First-principles data

We ran PBE+U on Eu2OsFe3 (P6_3/mmc) and found that its formation energy per atom is 0.3 eV atom⁻¹.